Calculated properties

| Compound | System | Functional | Remark | Result |
|---|---|---|---|---|
| gaseous BH2(OMe) | name: methoxyborane | G0W0@ωB97X-D3(BJ)//ωB97X-D3(BJ) | not checked against measurements | binding energy of the occupied level numbered 8 from the HOMO, degenerate sets counted once 23.4 eV; binding energy of the occupied level numbered 9 from the HOMO, degenerate sets counted once 32.2 eV |
| gaseous GaH3(NHMe2) | name: (dimethylamine)trihydridogallium | G0W0@ωB97X-D3(BJ)//ωB97X-D3(BJ) | not checked against measurements | binding energy of the occupied level numbered 8 from the HOMO, degenerate sets counted once 17.1 eV; binding energy of the occupied level numbered 9 from the HOMO, degenerate sets counted once 18.1 eV; binding energy of the occupied level numbered 10 from the HOMO, degenerate sets counted once 22.2 eV; binding energy of the occupied level numbered 11 from the HOMO, degenerate sets counted once 24.1 eV; binding energy of the occupied level numbered 12 from the HOMO, degenerate sets counted once 24.7 eV; binding energy of the occupied level numbered 13 from the HOMO, degenerate sets counted once 24.7 eV |